Calculated properties

compound & symmetry & system & theory & remark & result \\
\hline
Mo single adatom on one-layer WS$_2$, 3% biaxial stretch & - & - & r2SCAN+rVV10 & this method missed its lab check on metal adatoms; the adatom is metastable, as it's lower once it enters or rearranges the surface & energy change on adsorbing an isolated atom on the surface (negative if bound) -1.756 eV \\
gaseous SnMeF2 & - & name: difluoro(methyl)tin & binary-encounter-Bethe (BEB) theory on Hartree-Fock orbitals with an ωB97M-V threshold & this method missed its lab check & σ$_{max}$ (total electron-impact ionization) 7.72 Å² \\
α-quartz GeO$_2$ & P3$_1$21, #152 & substitutional Al impurity at the Ge site complexed with a vacancy on the O sublattice, charge 0, spin 1/2, about C1 symmetry, nucleus: Ge with 4 O at 1.73 to 1.75 Å, 3.17 Å from the atom with the most spin & DFT-HSE06 & - & nuclear quadrupole coupling constant C$_Q$ of ⁷³Ge 10.1 MHz; nuclear quadrupole coupling asymmetry η 0.53; ∫(ρ↑ − ρ↓) dV over the atom's Voronoi cell 0.013 electrons; s contribution to the site's PAW-sphere spin magnetisation 0.007 electrons; PAW-sphere p spin population of the atom 0.008 electrons; integrated d spin density inside the atomic PAW sphere 0.001 electrons \\
added Mn atom in a-Si$_2$N$_2$O & - & charge 0, mean over cells & DD-PBE0 on r2SCAN geometries & not checked against measurements; a learned potential made the glass; an electronic state is unsure; the guest binds to a flaw of the glass in some cells; the glass settles at the lowest site, which raises the barrier & diffusion barrier for 10 Å of travel starting at the global-minimum site 3.09 eV \\
complex of a Ga vacancy and added H near the a-HfO$_2$/a-InGaZnO$_4$ heterointerface & - & 1.0 Å into the amorphous InGaZnO4 from interface 1 & DFT-HSE06 & one site in one model; includes a wider rearrangement of the stack; an unsure charge correction; a broken-symmetry spin state; not checked against measurements & E$_{bind}$ (> 0 if bound) relative to interstitial H 5.8 Å into amorphous InGaZnO$_4$, E$_F$ at VBM (a-InGaZnO$_4$) -0.84 eV; binding energy of H relative to interstitial H at 5.8 Å into the amorphous InGaZnO$_4$, positive for bound, E$_F$ at the a-InGaZnO$_4$ midgap 0.38 eV \\
rhombohedral ordered PbZr$_{0.5}$Ti$_{0.5}$O$_3$ & R3m, #160 & substitutional Re impurity at the Ti site & DD-RSH-CAM & spin-orbit coupling matters here, and is left out; less sure for a partly filled d or f shell; a charge may not be stable & (+1/+2) defect level above the top of the valence band 2.06 eV; (+1/+2) defect level below the bottom of the conduction band 2.36 eV; (0/+1) defect level above the top of the valence band 2.16 eV; (0/+1) defect level below the bottom of the conduction band 2.26 eV \\
amorphous oxide of In and Ga in the atomic ratio 1:5 & - & O atom (neighbours Ga at 1.86 Å (which has 4 O), Ga at 1.87 Å (4 O), Ga at 1.89 Å (4 O)), defect-free, quenched sample 5, 1 eV broadening, energy scale calibrated to ZnO's measured peak & r2SCAN with half a core hole & such values missed their lab check; a learned potential made the glass & rising-edge energy at 0.25 Mb in the O K-edge absorption spectrum 533.33 eV; O K-edge XAS centroid (528–548 eV) 539.52 eV; energy of the 1st of 4 peaks in the oxygen K-edge X-ray absorption spectrum 535.2 eV; photon energy of O K-edge absorption peak 2 of 4 537.2 eV; O K-edge absorption peak energy (3rd of 4 peaks) 540.2 eV; photon energy of the 4th of 4 absorption maxima at the oxygen K edge 546.9 eV \\
AlH$_2$* → AlH* + H* on Al/Cu-terminated η2-CuAl(001) (axes b < c < a) & - & - & harmonic transition-state theory on optB88-vdW//rev-vdW-DF2 & the same calculation in rev-vdW-DF2 missed its lab check on barriers & log10 of the forward rate coefficient in s⁻¹ at 200 °C 7.5; log10 of the forward rate coefficient in s⁻¹ at 300 °C 8.6; log10 of the forward rate coefficient in s⁻¹ at 400 °C 9.3; log10 k$_b$ (s⁻¹ per site, unit coverages) at 300 °C 8.1 \\